DFT results

compound	symmetry	theory	mean electron mass [electron masses]
monoclinic YIn3Se6	P2_1/m	r²SCAN+rVV10	0.13
monoclinic BiUSe4	C2/m	r²SCAN+rVV10	4.80
monoclinic RbCrGeSe3	P2_1/m	r²SCAN+rVV10	0.77
orthorhombic Cd4PoSe3	Pmm2	r²SCAN+rVV10	0.06
C10H18Cl4CoN2O2	P-1	r²SCAN+rVV10	50.00
rhombohedral PuIClF	R3m	r²SCAN+rVV10	38.00
Co2IO6	P2/m	r²SCAN+U	5.00
orthorhombic TaO2Br	Cmcm	r²SCAN+rVV10	0.50
trigonal SrAlPuO6	P-31c	r2SCAN meta-GGA	15.00
rhombohedral Li4Fe3AlO8	R-3m	r²SCAN+U	3.00
orthorhombic Ba2PdO3	Immm	r2SCAN meta-GGA	0.46
orthorhombic Rb2HfSeS2	Cmcm	r²SCAN+rVV10	0.70
C10H12CdN10O4S2	P21/c	r²SCAN+rVV10	20.00
monoclinic K2SrPbO4	P2/m	r2SCAN meta-GGA	0.40
FrAs4O6Cl	P6/mmm	r²SCAN+rVV10	0.51
Cs2Sc2PaSe6	C2/m	r²SCAN+rVV10	1.30